Computed values

crystal	system	functional	remark	result
reaction [VO(H$_{3}$SiO$_{4}$)(OH)(H$_{2}$O)$_{3}$]⁺ ⇌ [VO(H$_{3}$SiO$_{4}$)(OH)$_{2}$] + 2 H$_{2}$O + H⁺ in aqueous solution	ligand, in any protonation state: silicate	PBE0-D3(BJ)/SMD//B3LYP-D4 with no outer waters and a literature proton hydration energy	the same calculation in ωB97M-V/SMD missed its lab check; the method's mean absolute error on like measurements is 4.1 log units	pKa at 25 °C -9.5
decomposition of surface-bound CHCHCO to surface-bound CCHCO and hydrogen adatom on Co(0001)	-	r2SCAN+rVV10//rev-vdW-DF2	the same calculation in rev-vdW-DF2 missed its lab check	activation barrier from the adsorbed reactant 0.78 eV
H at an interstitial site in amorphous In-Ga oxide (In:Ga = 1:2 at. ratio)	charge +1, as a hydroxyl whose O is bonded to Ga at 1.89 Å, In at 2.22 Å, with the next O 1.59 Å from H	r2SCAN	a learned potential made the glass; this method's wavenumbers just missed their lab check	harmonic O-H stretch wavenumber 3076 cm-1; O-H bond length 0.995 Å; Bader charge of H 0.62 e
rutile-type TiO$_{2}$ with 2 substitutional Y on the Ti sublattice and 2 interstitial H per 8-formula-unit cell	lowest arrangement found, stress-free, space group Ima2	HSE06 on r2SCAN+rVV10 geometries	not checked against measurements	computed band gap 4.1 eV